Simulation summary

Na2S2O7 (P-1), neutral O vacancy (site 7 of 7), 44-atom cell
functional: HSE
average outward movement of the atoms coordinating the defect site: -0.034 Å
maximum host-atom displacement Δr_max: 0.563 Å